Crystal & Symmetry & System & Functional & Remark & Result & measured \\
\hline
GaBP$_2$ & P3m1 & +2% isotropic strain within the (0001) plane & SCAN & - & average volume per atom 16.5 A^3/atom & - \\
RbKCl$_2$ & P4/mmm & uniaxial strain ε = -2.4% along [001] & PBE & - & energy relative to the unstrained structure 2.586 meV atom⁻¹; axial stress under uniaxial loading (tensile positive) -1.060 GPa & - \\
Ga$_5$P$_4$As & R3m & uniaxial strain ε = +1.6% along [1$\bar{1}$00] & PBE0 & - & calculated direct band gap 2.697 eV & GaP0.8As0.2 (alloy, F-43m): smallest direct gap 2.44 eV (polycrystal, 1e+17 carriers per cm³, 300 K, electroreflectance) \\
AuCuSn2 & P3m1 & -2% uniaxial strain along [0001] & r2SCAN & - & average volume per atom 20.6 A^3/atom & - \\
rutile germanium dioxide & - & +1.6% strain along the [100] axis, no transverse cell relaxation & WC & - & hole effective mass (harmonic mean over directions) 1.639 m₀; energy relative to the unstrained structure 2.029 meV atom⁻¹; axial stress under uniaxial loading (tensile positive) 4.107 GPa & - \\
rutile HfO2 & P42/mnm & +1% uniaxial strain along [110] & PBE & - & calculated electronic band gap 4.00 eV & unstrained HfO2 (amorphous): band gap 5.7 eV (electron energy loss spectroscopy) \\
AlGa$_2$P$_3$O$_{12}$ & C2 & - & PBE & - & length of lattice vector a 8.717 Å; b 5.023 Å; cell length c 11.21 Å; mass density 3.055 g/cm^3; average distance from each atom to its closest neighbor 1.588 Å; conventional unit cell angle β 90.65 deg & - \\
InGaAsSb & Pmm2 & - & PBE & - & average volume per atom 29.8 A^3/atom & - \\
Pb3Se2Te & P-3m1 & +0.75% biaxial strain in the (0001) plane & GFN1-xTB (tight binding) & without LO-TO splitting & top zone-centre optical mode 185 cm-1 & - \\
SnO & Pmn21 & at 3 GPa & rVV10 & - & length of lattice vector a 3.378 Å; b 5.708 Å; cell length c 3.661 Å; mass density 6.339 g/cm^3; average distance from each atom to its closest neighbor 2.166 Å; shortest bond length from Sn to its first coordination sphere 2.166 Å & SnO (tetragonal, P4/nmm) at ambient pressure: density 6.446 g/cm³ (273 K) \\
WMoV$_2$O$_8$ & Cmmm & - & LDA & - & formation energy from the elements -2.56 eV/atom & - \\
A7 antimony & - & (0001) biaxial strain, ε$_∥$ = +2%, ε$_⊥$ = 0 & LDA & - & lowest zone-center optical phonon frequency (negative if imaginary) 92.99 cm-1 & - \\